[HSE06] Si, Al_Si-Ni_i complex, charge 0, spin 1/2, about Cs symmetry, nucleus: Ni with 5 Si at 2.31 to 2.38 Å and 1 Al at 2.36 Å, part of the defect and with the most spin (remark: transition-metal guests' couplings missed their lab check; the orbital term is left out, and may be large): dipolar hyperfine parameter T for ⁶¹Ni (A∥ = A_iso + 2T) = 47.0 MHz
[DD-PBE0] oxygen vacancy (V_O) in amorphous indium zinc oxide with In:Zn = 1:3 (remark: a learned potential made the glass; not checked against measurements; leaves out sites that trap nothing; some of its traps are shallow in r2SCAN, and may ionise in a larger cell): spread (1σ) of the +2/0 defect transition level over sites = 0.30 eV, standard deviation among sites of the charge-state transition level (+2/0), after any energetically downhill hop in either charge state = 0.28 eV, site-to-site standard deviation of the ε(+2/0) charge-transition level, both charge states at the same site = 0.22 eV
[ωB97X-D3(BJ)] gaseous Bi(OtBu)⁺, doublet, cation of: (tert-butoxo)bismuth: stockholder (Hirshfeld) charge on Bi = 0.91 e, Hirshfeld charge on the tert-butoxide ligand = 0.09 e, Hirshfeld atomic spin population of bismuth = 0.92, sum of Hirshfeld atomic spin populations over the tert-butoxido ligand = 0.08
[r2SCAN] amorphous InGaZnO4 cooled from the melt at 3 K/ps, O atom (neighbours Ga at 1.95 Å (which has 5 O), Zn at 2.00 Å (5 O), In at 2.15 Å (5 O), In at 2.37 Å (6 O)), defect-free, quenched sample 1 (remark: not checked against measurements; a learned potential made the glass): initial-state O 1s binding energy relative to the average for oxygen in the defect-free film = -0.14 eV